DFT results

We ran PBEsol+DMFT on a (001) slab of ScNbGe (with a thickness of about 7 Å, orientation given in the ordered crystal's own axes) and found that its largest screened d-shell local moment in the paramagnetic phase is 0.102 μ_B, its maximum instantaneous local moment of a d shell is 1.712 μ_B and its mass enhancement m*/m is 1.039. We ran PBEsol+DMFT on a neutral W vacancy (site 2 of 2) in Mn3WO6 (R-3) (40-atom cell) (remark: not the ground state) and found that its largest screened d-shell local moment in the paramagnetic phase is 4.806 μ_B and its maximum instantaneous local moment of a d shell is 4.826 μ_B.